DFT results

Task: estimate the r2SCAN+rVV10 result for triclinic LiC$_{5}$H$_{3}$O$_{2}$N$_{4}$·2H$_{2}$O (space group P1, no. 1).
Answer: ΔE$_{f}$ -0.68 eV atom⁻¹

Task: estimate the r2SCAN result for orthorhombic BiFO$_{6}$Ta$_{2}$ (space group Imma, no. 74).
Answer: 11 component of the elastic stiffness tensor in Voigt notation 311 GPa, 12 component of the elastic stiffness tensor in Voigt notation 68.9 GPa, 13 component of the elastic stiffness tensor in Voigt notation 102 GPa, 22 component of the elastic stiffness tensor in Voigt notation 281 GPa, 23 component of the elastic stiffness tensor in Voigt notation 70.9 GPa and 33 component of the elastic stiffness tensor in Voigt notation 235 GPa